DFT results

Mg16GaAl12 (space group I-43m, No. 217); r2SCAN; permittivity at 633 nm (ε1): -40; permittivity at 633 nm (ε2): 27
MoSbO5 (space group P2_1/c, No. 14); r²SCAN+U; elastic constant (C46): 7.0 GPa
CoNi2CuAl4 (space group R-3m, No. 166); r2SCAN; volume: 12.0 Å³ per atom
Na2TlMnCl6 (space group R3, No. 146); r²SCAN+U+rVV10; mean Bader charge (Na): 0.89 e; mean Bader charge (Tl): 1.05 e; mean Bader charge (Mn): 1.46 e; mean Bader charge (Cl): -0.71 e
Zr2Ni2Si3 (space group Cmcm); r2SCAN; formation energy: -0.83 eV per atom
MgMn6Ge6 (space group Immm, No. 71); r2SCAN; states at the Fermi level per eV per atom of its element (Mn 3d): 0.52; states at the Fermi level per eV per atom of its element (Ge 4s): 0.018; states at the Fermi level per eV per atom of its element (Ge 4p): 0.18
Ta4MoAs4 (space group I4/m, No. 87); r2SCAN; resistivity times mean free path along worst axis: 33.5 ×10⁻¹⁶ Ω m²
K2Li2NpO4 (space group C2/m, No. 12); r²SCAN+U; nearest neighbours (Li–O): 1.93 Å; nearest neighbours (Np–O): 2.23 Å; nearest neighbours (K–O): 2.82 Å